* BaS4Ti (space group No. 15), ε_biax = -1% in the (100) plane: r²SCAN maximum distance from S to its first-shell neighbors 2.232 angstrom, ε_zz (z normal to the (100) plane) 0.766 %
* Si (space group Pm-3m), +0.75% biaxial strain in the (001) plane: GGA-PBEsol density of states within about 0.2 eV of the Fermi energy 0.429 states/eV per atom, mean magnitude of the group velocity on the Fermi surface 13.23 10⁵ m/s
* Co2Cu2MoTa3 (space group No. 99): WC density of states within about 0.2 eV of the Fermi energy 0.907 states/eV per atom, electron spin polarization in an energy window around E_F -5.57 %, highest spin magnetic moment among all atomic sites 0.667 Bohr magnetons
* hcp elemental ruthenium (space group No. 194), ε_biax = -1.6% in the (0001) plane: CHGNet 0.3.0 (machine-learned potential) (remark: without LO-TO splitting) maximum zone-center phonon frequency (no LO-TO splitting) 89 1/cm
* CdNiPt4 (space group No. 123): r²SCAN density of states within about 0.2 eV of the Fermi energy 0.565 states/eV per atom, highest spin magnetic moment among all atomic sites 1.079 Bohr magnetons, orbital contribution to the magnetic moment of the most magnetic element 0.022 Bohr magnetons
* MgIn2ZnSn2 (space group Ibam): GGA-PBEsol mean atomic volume 24 Å3/atom
* Cd2HgPbSe4 (space group No. 40): r²SCAN hole effective mass (harmonic mean over directions) 0.812 m_0, ΔE vs. I-42m order 0.461 meV atom⁻¹
* orthorhombic caesium lead bromide (space group No. 62): r²SCAN maximum distance from Pb to its first-shell neighbors 3.239 angstrom
* Ac2Cl2SeTe (space group No. 164): GGA-PBEsol (remark: doubtful) average electronic part of the relative permittivity 7.622, zero-frequency electronic refractive index (directional average) 2.761
* FeLu3MnO14Sb3 (space group No. 166): r²SCAN (remark: not the ground state) theoretical VBM–CBM gap 0.0 eV
* GaMn2Re (space group No. 225): r²SCAN bulk modulus B 282 GPa
* Ni2Cu2Sn3 (space group Amm2): r²SCAN formation enthalpy 0.1 eV per atom